First-principles data

Crystal	Symmetry	Functional	Bulk modulus [GPa]
monoclinic Hf2TaNb3C4	C2, monoclinic	PET-OMAD-S (machine-learned potential)	208
monoclinic Bi4Se4IBr2Cl	Cm, monoclinic	rVV10	22